DFT results

Compound	System	Theory	Remark	Binding energy (positive if bound) relative to a free NH2 radical (charge 0 before and after) [eV]	Binding energy (positive if bound) relative to a free NH2 radical (Fermi level at the VBM of Si) [eV]	Binding energy (positive if bound) relative to a free NH2 radical (Fermi level at mid-gap of Si) [eV]	Binding energy (positive if bound) relative to a free NH2 radical (Fermi level at the CBM of Si) [eV]
•Si(Si)_3 with added NH$_{2}$ near the interface between HfO$_{2}$ and Si(001)	0.7 Å into the silicon from its lower (001) interface with HfO$_{2}$ (interface 2)	HISS	one site in one model; the site was built around H, so may be tight; a lower structure may be missing; the passivant also bonds to other atoms; its depth differs with its charge; not checked against measurements	4.93	4.89	4.53	3.82